First-principles data

[r²SCAN] CsRbNa2Cd2O4 (space group #5), +2.4% biaxial strain parallel to (001), zero out-of-plane strain: CBM effective mass = 0.34 m₀